Simulation summary

amorphous InGaZnO4 of low density (5.24 g/cm³), Zn atom (bonded to 4 O at 1.89 to 1.98 Å), defect-free, quenched sample 5
functional: LAK on r2SCAN geometries
remark: such values missed their lab check; a learned potential made the glass
zinc-67 quadrupolar coupling C_Q: 21.7 MHz